| compound | symmetry | theory | density-of-states mass of the electrons [mₑ] | density-of-states mass of the holes [mₑ] | mean hole mass [mₑ] | electrons' least distance to the next band, among the states near their edge [eV] | electron mass in the lightest direction [mₑ] | electron mass in the heaviest direction [mₑ] |
|---|---|---|---|---|---|---|---|---|
| MgBe₃S₄ | P3m1 | a calculation of effective masses (r2SCAN on HSE06's structure, without spin-orbit coupling) | 2.10 | 3.74 | 1.63 | 0.42 | 0.40 | 1.58 |